sapphire (alumina), N–Zn defect pair (N_O–Zn_Al), in its lowest form at each charge / DD-r2SCAN (remark: not checked against measurements) / charge-state -1 relaxation volume, Fermi level pinned to the valence band edge: 7.7 Å3 / charge-state -1 relaxation volume, Fermi level pinned to the conduction band edge: -0.3 Å3
cubic yttrium oxide (space group Ia-3), Hf–O defect pair (Hf_Y–O_i), in its lowest form at each charge / HSE06 (remark: not checked against measurements) / charge-state -2 relaxation volume, Fermi level pinned to the valence band edge: 4.1 Å3 / charge-state -2 relaxation volume, Fermi level pinned to the conduction band edge: -5.2 Å3
quartz (silica) (space group P3221), Hf–Mg defect pair (Hf_Si–Mg_Si), in its lowest form at each charge / r²SCAN (remark: depends on the cell's size; not checked against measurements) / charge-state -1 relaxation volume, Fermi level pinned to the valence band edge: 27.2 Å3 / charge-state -1 relaxation volume, Fermi level pinned to the conduction band edge: 12.3 Å3
HfZrO4 (space group Pc), Al on Zr's site next to W on Hf's site, an ordered alloy, in its lowest form at each charge / DD-r2SCAN (remark: not checked against measurements) / charge-state +1 relaxation volume, Fermi level pinned to the valence band edge: -8.1 Å3 / charge-state +1 relaxation volume, Fermi level pinned to the conduction band edge: -5.9 Å3 / ∂E^f/∂ε_biax, (001) plane, tensile ε > 0, q = +1, E_F = VBM: 145 meV/% / strain sensitivity of the charged-state formation energy at the VBM, q = +1, uniaxial tensile stress along [100], signed per unit tensile strain: -42 meV/%